DFT results

With DFT (PBE), we obtain for Pd2MnNiO4 [C2/m, monoclinic] an average of the 6 shortest interatomic distances from the Mn site of 1.941 Å.
Calculations on Sr2MnTeO6 [C2/m] with DFT (PBEsol) (remark: doubtful) yield an average of the 6 shortest interatomic distances from the Mn site of 2.111 Å.